Calculated properties

Q: What does rev-vdW-DF2//r²SCAN+rVV10 give for MoO2Cl2 adsorbed on Si(100)-(2×1), with one OH and one H on each dimer, and every OH on the same side of the row (coverage 0.85 per nm², reacted: 1 of its O on 1 Si, its Mo on 1 Si, inserted into a surface bond, and in the surface 1 Si-Si bond opened) (remark: not checked against measurements; other products may be lower)?
A: The reactive adsorption energy from the gas (negative if exothermic) is -1.21 eV.

Q: What does ωB97M-V/SMD//B3LYP-D4 give for the aqueous cleavage of the In-As bond of In(OH)2(H2O)-AsH2 (a cluster model of InAs) by acetic acid (3 further explicit waters, etchant at 1 mol/L, a path on which the metal first binds the new group) (remark: this method missed its lab check; includes the metal's uptake of water; the metal may hold too few waters)?
A: The electronic energy of the reactant complex relative to the separated reactants is -89.1 kJ/mol, the electronic energy of the first transition state relative to the separated reactants (In-O forms) is -79.5 kJ/mol, the electronic energy of the first intermediate relative to the separated reactants (with the bond whole and a new group other than water on the metal) is -106.4 kJ/mol, the electronic energy of the second transition state relative to the separated reactants (In-O forms and H transfer) is 13.6 kJ/mol, the electronic energy of the second intermediate relative to the separated reactants (with the bond whole and a new group other than water on the metal) is -57.1 kJ/mol and the electronic energy of the third transition state relative to the separated reactants (In-O breaks) is -18.4 kJ/mol.